Simulation summary

crystal & case & method & remark & pair interaction energy at an interatomic distance of 0.9 Å [eV] & pair interaction energy at an interatomic distance of 1 Å [eV] & pair interaction energy at an interatomic distance of 1.1 Å [eV] & pair interaction energy at an interatomic distance of 1.2 Å [eV] & pair interaction energy at an interatomic distance of 1.3 Å [eV] & pair interaction energy at an interatomic distance of 1.4 Å [eV] \\
\hline
isolated system of one neutral sodium atom and one neutral chlorine atom & zero of energy at infinitely separated atoms, lowest electronic state obtained & scalar-relativistic ωB97M-V & not checked against measurements & 68.19 & 46.16 & 32.22 & 22.58 & 15.29 & 9.581 \\